DFT results

formula	system	theory	remark	initial-state Zn 1s core-level binding energy shift relative to the Zn average in the defect-free film [eV]	initial-state zinc 1s core-electron binding energy minus that of the same atom without the defect [eV]
a-InGaZnO4	Zn atom (bonded to 4 O; 3.30 Å from the defect) at an O vacancy holding one H (charge -1; as H on metal; the missing O was bonded to 1 In and 2 Zn; nearest metals Zn at 1.9 Å, In at 2.2 Å, Zn at 2.4 Å, Ga at 3.0 Å and Zn at 3.5 Å)	DFT (r2SCAN)	not checked against measurements; a learned potential made the glass; metals trap two of the electrons, and in HSE06 such forms are almost never as stable as charge +1; without the cell's charged background, about 0.2 eV higher per unit of positive charge; with the core hole its sign may differ	0.23	0.11